First-principles data

compound; space group; functional; result
PbMo6S8 Chevrel phase; -; r2SCAN; "√⟨v_F²⟩ 1.47 10⁵ m/s; ωp,max/ωp,min 1.26"
Cs3Rh6Bi2As4; No. 139; r2SCAN; "√⟨v_F²⟩ 5.22 10⁵ m/s; ratio of the second-smallest to the smallest plasma frequency 5.3"
Ti4InAlN2; P-3m1; r2SCAN; √⟨v_F²⟩ 3.57 10⁵ m/s
YAuSi; No. 194; r2SCAN; √⟨v_F²⟩ 4.66 10⁵ m/s
Zr2NbSi; I-4; r2SCAN; √⟨v_F²⟩ 1.55 10⁵ m/s
RuP3; No. 62; r2SCAN; √⟨v_F²⟩ 2.43 10⁵ m/s
D022 TiAl3; I4/mmm; r2SCAN; "√⟨v_F²⟩ 5.45 10⁵ m/s; ratio of the second-smallest to the smallest plasma frequency 1.1"
Th3Tc2Ge3; No. 63; r2SCAN; √⟨v_F²⟩ 1.74 10⁵ m/s
ScAuGe; No. 187; r2SCAN; √⟨v_F²⟩ 3.67 10⁵ m/s
BaPaNi2P2; No. 164; r2SCAN; √⟨v_F²⟩ 2.00 10⁵ m/s
PaWBeB; No. 19; r2SCAN; √⟨v_F²⟩ 1.78 10⁵ m/s
Mo3P; I-42m; r2SCAN; √⟨v_F²⟩ 2.27 10⁵ m/s
YPdGa; No. 62; r2SCAN; "√⟨v_F²⟩ 4.42 10⁵ m/s; ωp,max/ωp,min 1.34"
RhSn; No. 14; r2SCAN; √⟨v_F²⟩ 3.44 10⁵ m/s
3R-TaS2; -; r2SCAN; "√⟨v_F²⟩ 2.99 10⁵ m/s; r2SCAN Drude plasma frequency averaged in the layer plane 3.70 eV"
YRu3Si2; P6/mmm; r2SCAN; √⟨v_F²⟩ 5.60 10⁵ m/s